DFT results

Sn(NMe2)4 adsorbed on bare Cu(100) (non-dissociative adsorption, θ = 0.99 nm⁻²) was studied in rev-vdW-DF2 (remark: partly dissociated, with a bond stretched by over 18%; at best metastable, as a reacted form is lower in r2SCAN+rVV10), where its shortest bond from adsorbate N to surface Cu equals 2.00 Å.